C12H10BrNO (P-1) / r2SCAN+rVV10 / effective mass of electrons at an angle of 24° to the crystallographic b axis: 2.3 m₀ / electron effective mass at 26° from [111]: 8.1 m₀ / electron effective mass at 14° from [1−1−1]: 19 m₀
monoclinic cesium niobium sulfide (CsNbS3) (P21/m, No. 11) / r2SCAN+rVV10 / electron effective mass along [010]: 0.24 m₀ / electron effective mass at 20° from [101]: 3.5 m₀ / electron effective mass at 21° from [10−1]: 6.1 m₀
Rb3Na(SeO3)2 (P-3m1) / DFT-r2SCAN / effective mass of electrons in the (001) plane: 1.5 m₀ / me*[001]: 1.5 m₀
monoclinic C6H18Cl2N2O2Zn (P21, No. 4) / r2SCAN+rVV10 / me*[001]: 0.54 m₀ / electron effective mass along [010]: 0.64 m₀ / electron effective mass m* parallel to the reciprocal axis a*: 0.69 m₀